Simulation summary

Q: What does DFT-r2SCAN give for SrRu2B2 (I4/mmm)?
A: The crystallographic density Dx is 6.17 g/cm³, the ΔE vs. competing phases is -25 meV per atom, the E_coh per atom is 5.75 eV per atom and the D(EF) is 0.42 per eV per atom.

Task: estimate the DFT-r2SCAN result for V5Sb4 (I4/m).
Answer: magnetization M 0.64 μB/atom

Task: estimate the the RPA on the spins' coupling (on r2SCAN+U's orbitals) result for BaSrFe4O7 (Cc).
Answer: energy of antiparallel relative to parallel spins in the random phase approximation -124 meV per magnetic atom

Q: What does DFT-r2SCAN give for ScYSi2O7 (C2)?
A: The formation enthalpy is -3.47 eV per atom.

Q: What does r2SCAN+U give for high-temperature clinopyroxene CrLiSi2O6 (remark: the magnetic order is undecided)?
A: The magnetization M is 0.00 μB/atom.

Q: What does DFT-r2SCAN give for Mn3Pd5Sn2 (R-3m)?
A: The cell volume per atom is 16.1 Å³ per atom.

Task: estimate the r2SCAN+rVV10 result for MoLi6N4 (P4_2/nmc).
Answer: shear modulus μ 74 GPa and elastic modulus 174 GPa

Task: estimate the AFQMC on the volume (with the RPA's size correction) result for AlIn2N3 (Cmc2_1).
Answer: AFQMC bulk modulus 167.4 GPa, V0 (AFQMC) 13.56 Å³ per atom and relative change in cell volume on going from DFT to auxiliary-field QMC -0.2 %